Simulation summary

DFT (PBE) gives Hf3TiS8 (Pmm2) a D_calc of 4.383 g/cm^3, a mean NN distance of 2.433 angstrom, an a-axis length of 3.601 angstrom, a length of lattice vector b of 9.954 angstrom, a lattice parameter c of 8.877 angstrom and a mean distance between the sulfur site and the 2 closest atoms of 2.471 angstrom.
DFT (LDA) predicts that ordered Sc0.5In0.5N (P-3m1, #164) (remark: doubtful: it includes the strain energy of another functional's geometry) has a heat of formation of -1.35 eV atom⁻¹.